Within HSE06 on r²SCAN+rVV10 geometries, monoclinic P21/c Hf0.5Zr0.5O2 co-doped with Ga (6.25%) and P (6.25%) on the cation sublattice (0 GPa, Hf14Zr14Ga2P2O64 quasirandom supercell, single configuration) (remark: not checked against measurements) is found to have a highest filled level relative to the polar Pca21 phase's (aligned at the anions) of 0.06 eV and a lowest empty level relative to the polar Pca21 phase's (aligned at the anions) of -0.09 eV.
HfO2 in the antipolar Pbca structure, dual-substituted on the cation sublattice with 12.5% Sc and 6.25% W (0 GPa, Hf26Sc4W2O64 quasirandom supercell, single configuration) was studied in HSE06 on r²SCAN+rVV10 geometries (remark: not checked against measurements), where its highest filled level relative to the polar Pca21 phase's (aligned at the anions) equals -0.10 eV and its lowest empty level relative to the polar Pca21 phase's (aligned at the anions) equals -0.11 eV.
Within HSE06 on r²SCAN+rVV10 geometries, monoclinic P21/c Hf0.5Zr0.5O2 co-doped with Al (3.12%) and P (3.12%) on the cation sublattice (0 GPa, Hf15Zr15AlPO64 quasirandom supercell, single configuration) (remark: not checked against measurements) is found to have a highest filled level relative to the polar Pca21 phase's (aligned at the anions) of 0.04 eV and a lowest empty level relative to the polar Pca21 phase's (aligned at the anions) of -0.06 eV.
Within HSE06 on r²SCAN+rVV10 geometries, (Zn, Mo)-codoped t-ZrO2 (P42/nmc) with dopants on 6.25% and 6.25% of cation sites, respectively (0 GPa, Zr28Zn2Mo2O64 quasirandom supercell, single configuration) (remark: not checked against measurements; the tetragonal cell is distorted, and is tetragonal only on average) is found to have a highest filled level relative to the polar Pca21 phase's (aligned at the anions) of 0.03 eV and a lowest empty level relative to the polar Pca21 phase's (aligned at the anions) of 0.22 eV.